DFT results

When SrFeP (P4/nmm) is calculated with r²SCAN+rVV10, the main component V_zz of the EFG tensor at Sr is -3.78 ×10²¹ V/m², the asymmetry parameter η of the Sr EFG tensor is 0.12, the abs(C_Q) for Sr is 27.9 MHz, the highest NQR transition frequency for Sr is 4.64 MHz, the main component V_zz of the EFG tensor at Fe is -0.31 ×10²¹ V/m² and the asymmetry parameter η of the Fe EFG tensor is 0.98. When ordered Hf₀.₅Zr₀.₅Si₂ (Amm2, no. 38) is calculated with r²SCAN, the shear elastic modulus is 102 GPa, the E is 243 GPa, the Poisson's ratio ν is 0.20, the mass density is 6.42 g cm⁻³, the bulk modulus of elasticity is 130 GPa and the A^U is 0.30.